At the r2SCAN on HSE06 geometries level, a vacancy–Bi defect pair (V_Ge–Bi_Ge) in diamond-cubic Ge (at the measured lattice, charge 0, spin 1/2, about Cs symmetry, nucleus: Ge with 3 Ge at 2.47 to 2.50 Å, with the most spin, mean of 2 alike) (remark: probably depends on the cell's size; sensitive to the k-mesh; rough, as it's sensitive to the k-mesh; the isotropic part lacks core polarization) shows an isotropic hyperfine coupling A_iso of the ⁷³Ge nucleus of -89.9 MHz and an anisotropic ⁷³Ge hyperfine coupling constant b (A∥ = a + 2b) of -7.99 MHz.

According to DD-PBE0 on HSE06 geometries, a vacancy–Al defect pair (V_O–Al_Ge) in α-quartz GeO₂ (P3₁21, #152) (charge 0, spin 1/2, about C1 symmetry, nucleus: Ge with 4 O at 1.73 to 1.75 Å, 3.17 Å from the atom with the most spin) (remark: the isotropic part lacks core polarization) has an isotropic hyperfine coupling A_iso of the ⁷³Ge nucleus of -22.0 MHz and an anisotropic ⁷³Ge hyperfine coupling constant b (A∥ = a + 2b) of -1.09 MHz.

At the r2SCAN on HSE06 geometries level, Ge on Al's site next to a vacancy of Al in wurtzite AlN (P63mc) (charge -1, spin 1/2, about Cs symmetry, nucleus: Ge with 4 N at 1.79 to 1.91 Å, part of the defect, 4.9 Å from the atom with the most spin) (remark: the isotropic part lacks core polarization) shows an isotropic hyperfine coupling A_iso of the ⁷³Ge nucleus of -0.11 MHz and an anisotropic ⁷³Ge hyperfine coupling constant b (A∥ = a + 2b) of -0.06 MHz.